Computed values

The reaction Hf* + 4 F* + NH3(g) → Hf vacancy + HfF4(NH3)(g) at a top Hf atom (originally bonded to 6 F) on glassy HfOF2 (1.39 nm² cell) was studied in RPBE//r2SCAN+rVV10 (remark: not checked against measurements; one site of one small amorphous model), where its overall reaction energy, normalised to the number of atoms removed equals 0.03 eV.

Within RPBE//r2SCAN+rVV10, the reaction Ca* + 2 F* + Ga(NMe2)3(g) → Ca vacancy + CaF(NMe2)(g) + GaF(NMe2)2(g) at a top Ca atom (originally bonded to 7 F) on CaF2(111) (1.52 nm² cell) (remark: r2SCAN+rVV10 missed its lab check on which materials etch) is found to have an overall reaction energy, normalised to the number of atoms removed of 5.50 eV.

Within RPBE//r2SCAN+rVV10, the reaction Hf* + 4 F* + 2 Sn(acac)2(g) → Hf vacancy + HfF2(acac)2(g) + 2 SnF(acac)(g) at a top Hf atom (originally bonded to 6 F; already out on the surface, 6.3 Å from its lattice site) on fluorinated monoclinic HfO2(-111), with 18.3 F per nm² (in a rebuilt form of the surface, 1.31 nm² cell) (remark: r2SCAN+rVV10 missed its lab check on which materials etch; the surface has many rebuilt forms, and lower ones may exist; the surface is metastable, as it has a lower form) is found to have an overall reaction energy, normalised to the number of atoms removed of -0.05 eV.

Within HSE06-D3(BJ)//r2SCAN+rVV10, the etch reaction ZrF4(s) + 2 CF3COOH(g) → ZrF2(CF3COO)2(g) + 2 HF(g) of solid ZrF4 in C2/c (remark: only r2SCAN+rVV10 has a lab check's verdict) is found to have an overall reaction energy, normalised to the number of atoms removed of 2.77 eV.

Within RPBE//r2SCAN+rVV10, the reaction Al* + 3 F* + 3 H2(g) → Al vacancy + AlH3(g) + 3 HF(g) at a top Al atom (originally bonded to 6 F) on six-coordinate site of α-AlF3(01-12) (1.92 nm² cell) (remark: r2SCAN+rVV10 missed its lab check on which materials etch) is found to have an overall reaction energy, normalised to the number of atoms removed of 8.12 eV.

Within r2SCAN+rVV10, the reaction Cu* + 2 Cl* + iPrOH(g) → Cu vacancy + CuCl(OiPr)(g) + HCl(g) at a top Cu atom (originally bonded to 4 Cl) on CuCl2(001) (1.67 nm² cell) (remark: this method missed its lab check on which materials etch; a lower magnetic state may exist) is found to have an overall reaction energy, normalised to the number of atoms removed of 4.04 eV.

The etch reaction GaF3(s) + 3 CH3SH(g) → Ga(SCH3)3(g) + 3 HF(g) of bulk GaF3 in R-3c was studied in ωB97M-V//r2SCAN+rVV10 (remark: only r2SCAN+rVV10 has a lab check's verdict), where its overall reaction energy, normalised to the number of atoms removed equals 2.32 eV.